DFT results

| Formula | System | Theory | Remark | CQ(¹¹⁵In) [MHz] |
|---|---|---|---|---|
| bixbyite In2O3 | Zr-O pair (Zr_{In}–O_{i}), charge 0, spin 1/2, on the In site with 6 O at a mean 2.19 Å, about C1 symmetry, nucleus: In with 6 O at 2.12 to 2.27 Å, 2.59 Å from the atom with the most spin | DD-PBE0 on HSE06 geometries | this charge is never the stable one; the sign means little, as η is near 1 | 157 |